Calculated properties

We ran PET-OMAD-S (machine-learned potential) on NaLaTi2O6 (space group P4/mmm) (+2% biaxial strain in the (100) plane, other dimensions held) and found that its energy relative to the unstrained cell is 11.01 meV/atom and its mean in-plane stress, positive in tension is 7.396 GPa. We ran DFT (r2SCAN) on CSe₂ (space group Cmce) and found that its median energy of the optical transitions is 3.575 eV. When SnCaN₂ (space group P4/nmm) (keeping the CaZrN₂ lattice) is calculated with r2SCANh, the onset of strong absorption (10 per μm) is 3.291 eV, the reflectance at 589 nm is 19.53 %, the refractive index at 589 nm is 2.583, the extinction coefficient at 589 nm is 0.009, the refractive index at 193 nm is 2.314 and the extinction coefficient at 193 nm is 1.228. We ran hybrid DFT (HSE06) on PtFeO₄ (space group Imm2) and found that its volume is 10 Å³/atom. When Ni₉TiZrY (space group R3m) (biaxially strained by +2% in the (0001) plane) is calculated with hybrid DFT (HSE06), the volume is 13 Å³/atom. We ran HISS on SnAl₂ZnN₄ (space group Pm) and found that its volume is 12 Å³/atom. We ran PBEsol+DMFT on NiAs-type TiS (external pressure of 3 GPa) and found that its calculated band gap is 0.0 eV. When CuYBaS₂Te (space group Cmcm) is calculated with PET-OMAD-S (machine-learned potential), the energy of formation is -1.6 eV/atom. We ran DFT (PBEsol) on CuCaO₂ (space group P2₁/m) (external pressure of 6 GPa) and found that its volume is 11 Å³/atom. We ran DFT (r2SCAN) on Cu2ZnO4 (space group I41/a) (-2.4% biaxial strain in the (001) plane) and found that its volume is 9 Å³/atom. When Al₂B₃P₄As (space group R3m) is calculated with SCAN (remark: doubtful: it includes the strain energy of another functional's geometry), the energy of formation is -0.3 eV/atom. We ran HSE06+D3 on C₁₆H₁₆N₂S₄ (space group P1̄) (external pressure of 2 GPa) and found that its lattice constant a is 5.896 Å, its lattice constant b is 7.503 Å, its lattice constant c is 8.982 Å, its density is 1.657 g/cm³, its mean distance to the nearest neighbour is 1.197 Å and its shortest distance from S to its first shell of neighbours is 1.634 Å. We ran M06-HF on C₆H₆N₂O₄S (space group Cc) (external pressure of 3 GPa) and found that its calculated band gap is 9.1 eV. When Al₅InSbAs₅ (space group P3m1) (external pressure of 1 GPa) is calculated with hybrid DFT (HSE06), the calculated band gap is 1.4 eV. When Nb2Mo2Cr6CoNi (space group P2/m) is calculated with SCAN+rVV10, the density of states within about 0.4 eV of the Fermi level is 1.126 states/eV per atom. We ran DFT (r2SCAN) on CuCs₂BrCl₆ (space group I4/mmm) (sheared by +3% between the [001] and [100] axes) (remark: doubtful) and found that its hole mass (harmonic mean over directions) is 0.692 m_e.